{"compound": "CrVO4-type indium orthophosphate", "method": "PBEsol", "static dielectric constant ε0": 8}
{"compound": "PbTe (lead monotelluride)", "space_group": "P6_3/mmc, #194", "system": "-2.4% biaxial strain in the (11-20) plane", "measured": "unstrained PbTe (Fm-3m): band gap = 0.32 eV (298 K)", "method": "revTPSS", "calculated band gap Eg [eV]": 0.0}
{"compound": "MgCdSSe", "space_group": "P6_3mc, #186", "method": "PBEsol", "elastic stiffness c13 [GPa]": 37.13, "elastic stiffness c33 [GPa]": 86.92, "elastic stiffness c44 [GPa]": 13.39, "Voigt-Reuss-Hill Poisson ratio ν_VRH": 0.363, "longitudinal acoustic velocity (polycrystalline average) [km/s]": 4.287, "shear sound speed (polycrystalline) [km/s]": 1.986}
{"compound": "MgK2ZnH4F2", "space_group": "I4/mmm, #139", "method": "PET-MAD-S 1.6 (machine-learned potential)", "E_f [eV atom⁻¹]": -1.3}